First-principles data

Li2NdTmSe4 (P2/m) was studied in hybrid DFT (HSE06) (remark: 4f levels left out), where its calculated lowest direct bandgap equals 2.24 eV. Within hybrid DFT (HSE06), Tl₃LaY₂Te₆ (C2/m, No. 12) is found to have a calculated lowest direct bandgap of 1.82 eV, a calculated band gap including spin-orbit coupling of 1.00 eV and a calculated direct gap Eg,dir with spin-orbit coupling included of 1.59 eV. Within hybrid DFT (HSE06), TlPuGeS₃ (P2₁/m, No. 11) is found to have a calculated lowest direct bandgap of 1.66 eV. LiCmTe2 (R-3m) was studied in hybrid DFT (HSE06), where its calculated lowest direct bandgap equals 1.85 eV and its calculated band gap including spin-orbit coupling equals 1.22 eV. TbAg(C2O4)(SO4)·H2O (C2/m) was studied in GW (G₀W₀@r2SCAN) (remark: 4f levels left out), where its calculated lowest direct bandgap equals 5.92 eV, its Z factor at the valence band edge equals 0.78 and its QP weight at the CBM equals 0.80. Within hybrid DFT (HSE06), Rb₃NaU₃S₈ (R3̄m, No. 166) is found to have a calculated lowest direct bandgap of 2.50 eV. Within hybrid DFT (HSE06), Rb₂ReO₄ (C2/m, No. 12) is found to have a calculated lowest direct bandgap of 2.29 eV. Nb3Sb3O13 (Cm) was studied in hybrid DFT (HSE06), where its calculated lowest direct bandgap equals 3.97 eV, its calculated band gap including spin-orbit coupling equals 3.90 eV and its calculated direct gap Eg,dir with spin-orbit coupling included equals 3.96 eV. Within hybrid DFT (HSE06), KMn₄(PO₄)₃ (Pnma, No. 62) is found to have a calculated lowest direct bandgap of 4.57 eV. Within DFT (r2SCAN), Be₂Cm₂GeO₇ (P4̄2₁m, No. 113) is found to have a calculated lowest direct bandgap of 4.08 eV. Within hybrid DFT (HSE06), Rb₂PbCeS₄ (P2/m, No. 10) is found to have a calculated lowest direct bandgap of 1.45 eV, a calculated band gap including spin-orbit coupling of 1.29 eV and a calculated direct gap Eg,dir with spin-orbit coupling included of 1.34 eV. MnCrI₄ (C2/m, No. 12) was studied in hybrid DFT (HSE06), where its calculated lowest direct bandgap equals 1.74 eV.